Simulation summary

Formula & Space group & System & Theory & Remark & Initial-state chemical shift of the scandium 2p binding energy for one atom 4.5 Å from the centre of the defect, referenced to the perfect lattice [eV] & Initial-state chemical shift of the scandium 2p binding energy for one atom 5.0 Å from the centre of the defect, referenced to the perfect lattice [eV] \\
\hline
cubic Sc2O3 & Ia-3, #206 & (N_O–H_i) defect complex, net charge 0 e & DFT-r2SCAN & such values missed their lab check, which had only other elements & -0.05 & -0.05 \\